DFT results

Calculations on MgCd2Te3 (magnesium cadmium telluride) [C222] (C222 ordered phase, 13% dissimilar pairs) with PET-MAD-S 1.6 (machine-learned potential) yield a ΔE relative to the C2 configuration of 0.777 meV per atom.

With HSE06, we obtain for YScN2 (yttrium scandium nitride) [R-3m] (remark: doubtful: it includes the strain energy of another functional's geometry) a ΔE relative to the C2 configuration of -7.832 meV per atom.

Calculations on GaAlBAs2P [P21] with HSE06 yield a ΔE relative to the C2 configuration of -0.452 meV per atom.

With PBEsol0, we obtain for YInCl6 (yttrium indium chloride) [C2/m] (remark: doubtful: it includes the strain energy of another functional's geometry) a ΔE relative to the C2 configuration of -4.867 meV per atom.

With B1WC, we obtain for CuAgCdSiSe2Te2 [Ama2] (remark: doubtful: it includes the strain energy of another functional's geometry) a ΔE relative to the C2 configuration of 7.597 meV per atom.

With HSE12s, we obtain for NbWCu2Al4 intermetallic [C222] (atomic ordering with C222 symmetry) (remark: doubtful: it includes the strain energy of another functional's geometry) a ΔE relative to the C2 configuration of -1.288 meV per atom.

With HSE06, we obtain for ordered Zr0.5Ti0.5N [Cm] (remark: doubtful: it includes the strain energy of another functional's geometry) a ΔE relative to the C2 configuration of -9.361 meV per atom.

With PET-OMat-S (machine-learned potential), we obtain for Zn2Ge2PAs3 [Fmm2] a ΔE relative to the C2 configuration of 17.66 meV per atom.

Calculations on BiSbTe2O7 [C2/m] with r2SCAN yield a ΔE relative to the C2 configuration of 1.689 meV per atom.

With MS-PBEl, we obtain for HfTi2Si3 (hafnium titanium silicide) [C2/c] (remark: doubtful: it includes the strain energy of another functional's geometry) a ΔE relative to the C2 configuration of 0.710 meV per atom.

With HSE06, we obtain for Cu2ZnSnS2Se2 [P1] (P1 order with 67% unlike pairs) (remark: doubtful: it includes the strain energy of another functional's geometry) a ΔE relative to the C2 configuration of -2.149 meV per atom.

Calculations on ordered LiIn0.5Ga0.5SeTe [Fmm2] with PET-OMAD-S+D3(BJ) (machine-learned potential) yield a ΔE relative to the C2 configuration of 9.932 meV per atom.

Calculations on ordered Hf0.5Zr0.5Ta0.5Nb0.5Sn [Aem2] with mBEEF (remark: doubtful: it includes the strain energy of another functional's geometry) yield a ΔE relative to the C2 configuration of 0.877 meV per atom.

Calculations on ordered BeSiP1.5As0.5 [Pm] (P1 ordered phase, 50% dissimilar pairs) with r2SCAN+rVV10 (remark: doubtful: it includes the strain energy of another functional's geometry) yield a ΔE relative to the C2 configuration of 80.78 meV per atom.

Calculations on ordered CdSiP0.5As1.5 [P1] (P1 ordered phase, 58% dissimilar pairs) with GAM (remark: doubtful: it includes the strain energy of another functional's geometry) yield a ΔE relative to the C2 configuration of 110.7 meV per atom.

Calculations on ordered CdGeP0.5As0.5Bi [P1] (P1 ordered phase, 67% dissimilar pairs) with SevenNet-l3i5 (machine-learned potential) (remark: doubtful: it relaxed to a cell whose proportions differ from the given one's by over 8%) yield a ΔE relative to the C2 configuration of -30.29 meV per atom.